Calculated properties

| Crystal | Symmetry | System | Method | Remark | Result |
|---|---|---|---|---|---|
| Ga$_{2}$CdGeN$_{4}$ | I$\bar{4}$ | -1.5% biaxial strain in the (001) plane | HSE06@PBE | - | computed bandgap 2.1 eV |
| ZnCdK$_{2}$Sb$_{2}$ | P$\bar{6}$m2 | - | r²SCAN | without LO-TO splitting | highest Γ-point phonon frequency 193 cm-1 |